DFT results

Within PET-OMat-S (machine-learned potential), IrNiCo2Hf4 (Pmm2) is found to have a frequency of the lowest Γ-point optical mode (negative values denote imaginary frequencies) of 27.76 1/cm.
Al2NiRu4Ta (R-3m) was studied in SevenNet-l3i5 (machine-learned potential), where its frequency of the lowest Γ-point optical mode (negative values denote imaginary frequencies) equals 81.86 1/cm.
Within SevenNet-0 (machine-learned potential), TiK2FCl4 (P4/mmm) is found to have a frequency of the lowest Γ-point optical mode (negative values denote imaginary frequencies) of 59.70 1/cm.
Within PET-OMat-S (machine-learned potential), MgK2Cl2Br2 (I4/mmm) is found to have a frequency of the lowest Γ-point optical mode (negative values denote imaginary frequencies) of 53.75 1/cm.
PbSi6CGe6 (Cm) was studied in PET-OMAD-S (machine-learned potential), where its frequency of the lowest Γ-point optical mode (negative values denote imaginary frequencies) equals 33.37 1/cm.
Within MACE-MPA-0 (machine-learned potential), PbBaTeO6 (P312) is found to have a frequency of the lowest Γ-point optical mode (negative values denote imaginary frequencies) of 78.11 1/cm.
Within PET-OMat-S (machine-learned potential), SnSi5 (R32) is found to have a frequency of the lowest Γ-point optical mode (negative values denote imaginary frequencies) of 68.09 1/cm.
Within MACE-MPA-0 (machine-learned potential), scandium orthoaluminate (R-3) is found to have a frequency of the lowest Γ-point optical mode (negative values denote imaginary frequencies) of 197.1 1/cm.